Simulation summary

Mg2Ag5Zn5 (C2/m)
functional: DFT (r2SCAN)
resistivity times mean free path along worst axis: 13.4 ×10⁻¹⁶ Ω m²

SrMg₇Zn₅ (Imm2)
functional: DFT (r2SCAN)
resistivity times mean free path along worst axis: 18.3 ×10⁻¹⁶ Ω m²

HfCd (P4/nmm)
functional: DFT (r2SCAN)
resistivity times mean free path along worst axis: 19.2 ×10⁻¹⁶ Ω m²

Nb₄InGaB₂ (P-6m2)
functional: DFT (r2SCAN)
resistivity times mean free path along worst axis: 28.7 ×10⁻¹⁶ Ω m²